Calculated properties

[r2SCAN] Cu substituting for Si at the Σ5 (210)[001] symmetric tilt grain boundary in diamond-cubic Si, substituting on the most compressed Si site, charge 0, one solute atom per 0.99 nm² (remark: not checked against measurements): energy change on moving the solute from a substitutional site in bulk Si to the segregation site = -0.27 eV